Simulation summary

According to DFT-PBEsol, W3Fe [Fm-3m] (remark: not the ground state) has a formation energy of 0.16 eV atom⁻¹.
At the DFT-PBEsol level, Zn₂AcPN₄ [No. 121] shows a formation energy of -0.74 eV atom⁻¹.